First-principles data

Calculations on reacted Hf(OMe)4 (split into C3H9HfO3 (on O) and CH3O (on Si)) on F/a-SiO2 at 4.1 F atoms nm⁻² (adsorbate coverage of 0.69 per nm²) with r2SCAN on r2SCAN+rVV10 geometries (remark: one small patch, and a learned potential made the glass; the surface is metastable, as it has a lower form; other products may be lower) yield an adsorbate-induced vacuum level shift relative to the adsorbate-free surface of -0.52 eV.